Mn2B3 in Cmcm, (001) surface, ending in Mn2B3 over Mn2B3 by r2SCAN meta-GGA → γ_surf 2.88 J/m^2
Zn2SiO4-III in Pnma, (011) surface, ending in O over Zn, O and ZnO by r2SCAN meta-GGA → γ_surf 0.88 J/m^2
orthorhombic Y2Mg in No. 63, (0 2 1) face, Mg-terminated, with Y beneath by r2SCAN meta-GGA → γ_surf 1.04 J/m^2
PbPo in Fm-3m, (111) surface, ending in half a plane of Po over Pb by r2SCAN+rVV10 → γ_surf 0.55 J/m^2
tetragonal SmOs4B4 in No. 86, (0 0 1) face, Os2B2-terminated, with Sm beneath by r2SCAN meta-GGA → γ_surf 3.05 J/m^2
Heusler Ni2MnGe in Fm-3m, (111) surface, ending in half a plane of Mn over Ni by r2SCAN meta-GGA → γ_surf 1.76 J/m^2
BaCu2Ge2O7 in Pnma, (011) surface, ending in half a plane of O over half a plane of O and Ge by r2SCAN meta-GGA → γ_surf 0.90 J/m^2
orthorhombic Mg2InPN4 in No. 31, (1 1 0) face, In-terminated, with N beneath by r2SCAN meta-GGA → γ_surf 1.55 J/m^2
monoclinic Cd2OS in No. 8, (0 1 0) face, Cd2OS-terminated, with Cd2OS beneath by r2SCAN meta-GGA → γ_surf 0.54 J/m^2
monoclinic Sr13Si14O in No. 12, (0 1 0) face, Sr13Si14O-terminated, with Sr13Si14O beneath by r2SCAN meta-GGA → γ_surf 0.92 J/m^2
tetragonal La2NbO5 in No. 87, (3 2 1) face, O-terminated, with O and LaNbO beneath by r2SCAN meta-GGA → γ_surf 0.74 J/m^2
monoclinic Cs2HgI4 in No. 11, (0 1 0) face, I-terminated, with Cs2HgI2 beneath by r2SCAN+rVV10 → γ_surf 0.15 J/m^2
triclinic SnP2O7 in No. 2, (0 0 1) face, O-terminated, with PO beneath by r2SCAN meta-GGA → γ_surf 0.59 J/m^2
tetragonal CeMnGe in No. 129, (0 0 1) face, Ce-terminated, with Ge beneath by r2SCAN meta-GGA → γ_surf 0.82 J/m^2
orthorhombic Ba3AlAs3 in No. 64, (2 0 1) face, Ba-terminated, with As, Ba, As, Al, Ba, As and Ba beneath by r2SCAN+rVV10 → γ_surf 0.69 J/m^2
hexagonal TbPdAl, (10-10) face, Tb-terminated, with Pd beneath by r2SCAN meta-GGA → γ_surf 1.45 J/m^2